Computed values

Within r2SCAN, RbBaFe4As4 in P4/mmm is found to have a V/N of 22.2 Å3/atom.
Within r2SCAN+rVV10, CsCr2OS2 in Pmma is found to have a V/N of 19.4 Å3/atom.
Li5O2F in P3m1 was studied in r2SCAN, where its magnetization M equals 0.00 μ_B/atom.
LaCuSiSe4 in I-4 was studied in r2SCAN+rVV10, where its E_form equals -1.09 eV per atom.
Within r2SCAN, EuAgIn in Imm2 is found to have a magnetization M of 0.00 μ_B/atom.
NiVF7 in P-1 was studied in r2SCAN+U, where its V/N equals 12.1 Å3/atom.
CsFeO2 in P212121 was studied in HSE06, where its Heyd–Scuseria–Ernzerhof (HSE06) energy gap Eg equals 4.75 eV.
Within r2SCAN+rVV10, CsAuIBr2 in I4/mmm is found to have a V/N of 36.0 Å3/atom.
Within r2SCAN+U, Cr3V2O10 in P21 is found to have a magnetization M of 0.53 μ_B/atom.
P2Se3 in I213 was studied in HSE06, where its calculated band gap equals 2.61 eV.
Pb2PtI6 in P-1 was studied in r2SCAN+rVV10, where its V/N equals 40.3 Å3/atom.
EuTiNb2N4 in P-3m1 was studied in PBEsol, fully quasi-harmonic, where its PBEsol orientation-averaged coefficient of linear thermal expansion α at room temperature in the full quasiharmonic approximation equals 6.6 10⁻⁶/K.